First-principles data

G0W0 from r2SCAN (with r2SCAN's spin-orbit coupling added) run on Li4MgCdAs2Te [P3m1] finished: computed E_g^dir (G0W0+SOC) = 1.97 eV, computed difference between the direct and fundamental band gaps (G0W0+SOC) = 0.00 eV
G0W0 from r2SCAN run on Be2TiN2 [P63/mmc] finished: computed E_g^dir (G0W0+SOC) = 1.63 eV, computed difference between the direct and fundamental band gaps (G0W0+SOC) = 0.43 eV